- BiLa2I2 (P-3m1, no. 164): vdW-DF-cx calculated energy gap of a single layer in vacuum 0.00 eV